Simulation summary

Compound, Space group, System, Method, Remark, ¹¹⁵In isotropic hyperfine constant [MHz], Axial hyperfine parameter b for indium-115 (with A∥ = a + 2b) [MHz]
InP (indium phosphide), -, "P antisite on the In site adjacent to a P antisite on the In site, charge -1, spin 1/2, about C1 symmetry, nucleus: In with 4 P at 2.54 to 2.66 Å, 4.39 Å from the atom with the most spin", DD-PBE0 on HSE06 geometries, this charge is never the stable one; the isotropic part lacks core polarization, 340, 7.75
bixbyite In2O3, Ia-3, "Al on In's site next to Mg on In's site, charge 0, spin 1/2, on the In site with 6 O at a mean 2.18 Å and the In site with 6 O at a mean 2.19 Å, about C1 symmetry, nucleus: In with 6 O at 2.10 to 2.26 Å, 3.93 Å from the atom with the most spin", r2SCAN on HSE06 geometries, "a lower, rearranged state exists; the isotropic part lacks core polarization", -39.9, 0.26
monoclinic InGaZnO4 (indium gallium zinc oxide), "P2/m, No. 10", "O-site N adjacent to O-site N, Ga and Zn ordered in rows, charge +1, spin 1/2, on the O site with 2 Ga and 2 Zn at a mean 1.99 Å and the O site with 2 Ga and 2 Zn at a mean 1.99 Å, about C2h symmetry, nucleus: In with 6 O at 2.17 to 2.22 Å, 5.34 Å from the atom with the most spin, mean of 4 alike", r2SCAN on HSE06 geometries, the isotropic part lacks core polarization, 2.22, 0.22